First-principles data

crystal & system & theory & density of states N(E) averaged over approximately E$_F$ ± 0.4 eV [states/eV per atom] \\
\hline
tr6-calcium disilicide & point defect As$_{\mathrm{Si}}$ (site 2 of 2), 1 in 16 & rVV10 & 0.262 \\